Simulation summary

Within BEEF-vdW, cadmium incorporated on the aluminum sublattice in intermetallic Mn$_{2}$CoAl (No. 216) (site fraction 1/8) (remark: doubtful: the moment doesn't fit the electron count, so bands are partly filled on this k-mesh) is found to have a total magnetization of the cell of 59.53 Bohr magnetons and a maximum spin magnetic moment on a single atom of 3.302 Bohr magnetons.

Within DFT (LDA), a neutral Hf-on-Ba antisite (6-fold site) in Ba2HfS4 (P21/m) (28-atom cell) (remark: doubtful: the moment doesn't fit the electron count, so bands are partly filled on this k-mesh) is found to have a total magnetization of the cell of 1.296 Bohr magnetons and a maximum spin magnetic moment on a single atom of 0.414 Bohr magnetons.

Hydrogen incorporated on the oxygen sublattice (site 3 of 6) in δ′-SrSiO$_{3}$ (No. 14) (site fraction 1/24) was studied in AM05, where its total magnetization of the cell equals 1.003 Bohr magnetons and its maximum spin magnetic moment on a single atom equals 0.185 Bohr magnetons.

Within PBEsol+SOC, a Ta-for-U substitution in Cs2UBr6 (Fm-3m, cubic) (1 out of 4) (remark: doubtful) is found to have a total magnetization of the cell of 4.944 Bohr magnetons, a maximum spin magnetic moment on a single atom of 1.666 Bohr magnetons and a maximum magnitude of the site-projected orbital moment of 3.144 Bohr magnetons.

Zinc incorporated on the copper sublattice in stannite CoCu$_{2}$GeS$_{4}$ (site fraction 1/8) was studied in r2SCAN+rVV10 (remark: not the ground state), where its total magnetization of the cell equals 11 Bohr magnetons and its maximum spin magnetic moment on a single atom equals 2.194 Bohr magnetons.

Cs$_{8}$SeCl$_{5}$Br$_{2}$ (No. 74) (intermediate defect pair) was studied in DFT-PBEsol, where its total magnetization of the cell equals 2 Bohr magnetons, its maximum spin magnetic moment on a single atom equals 0.836 Bohr magnetons and its pair interaction energy (negative = attractive) equals -0.064 eV.

Zinc incorporated on the boron sublattice in Mg$_{3}$BN$_{3}$ (No. 123) (site fraction 1/8) was studied in DFT-PBEsol, where its total magnetization of the cell equals 1 Bohr magnetons and its maximum spin magnetic moment on a single atom equals 0.115 Bohr magnetons.

Within GAM, a neutral Li interstitial in KMgH9C2O10 (P-1) (46-atom cell) is found to have a total magnetization of the cell of 1 Bohr magnetons and a maximum spin magnetic moment on a single atom of 0.335 Bohr magnetons.

Within r2SCAN+rVV10, tin incorporated on the tellurium sublattice in wurtzite CdTe (No. 186) (site fraction 1/18) is found to have a total magnetization of the cell of 1.998 Bohr magnetons and a maximum spin magnetic moment on a single atom of 0.426 Bohr magnetons.

Antimony incorporated on the tin sublattice (site 2 of 4) in Sn$_{4}$VS$_{3}$Se$_{7}$ (No. 156) (site fraction 1/12) was studied in r2SCAN+D3(BJ) (remark: doubtful: the cells may differ in a second way, such as a distortion that only some of them made, so their differences needn't come from the stated change), where its total magnetization of the cell equals 3.123 Bohr magnetons.

Within DFT-PBEsol, manganese incorporated on the niobium sublattice in niobium carbide Nb$_{2}$C (No. 164) (site fraction 1/18) (remark: doubtful) is found to have a total magnetization of the cell of 1.086 Bohr magnetons.

Rubidium incorporated on the radium sublattice in radium zirconium tin oxide Ra$_{2}$ZrSnO$_{6}$ (No. 225) (site fraction 1/8) was studied in SCAN (remark: doubtful), where its total magnetization of the cell equals 1 Bohr magnetons.

Ce substituting for Y in rock-salt YN (Fm-3m) (1 in 16) was studied in DFT-PBEsol (remark: doubtful), where its total magnetization of the cell equals 0.163 Bohr magnetons and its maximum spin magnetic moment on a single atom equals 0.033 Bohr magnetons.

Phosphorus incorporated on the selenium sublattice in a sheet of ordered MoSSe$_{0.5}$Te$_{0.5}$ (site fraction 1/6) was studied in DFT (LDA), where its total magnetization of the cell equals 0.991 Bohr magnetons and its maximum spin magnetic moment on a single atom equals 0.352 Bohr magnetons.

Within DFT (LDA), silicon incorporated on the molybdenum sublattice (4-fold site) in β′-MoO$_{3}$ (No. 14) (site fraction 1/8) is found to have a total magnetization of the cell of 2 Bohr magnetons and a maximum spin magnetic moment on a single atom of 0.767 Bohr magnetons.

Within r2SCAN+rVV10, arsenic incorporated on the selenium sublattice (next to 3 Sn) in hafnium tin selenide HfSnSe$_{4}$ (No. 164) (site fraction 1/16) (remark: doubtful: the moment doesn't fit the electron count, so bands are partly filled on this k-mesh) is found to have a total magnetization of the cell of 0.778 Bohr magnetons and a maximum spin magnetic moment on a single atom of 0.188 Bohr magnetons.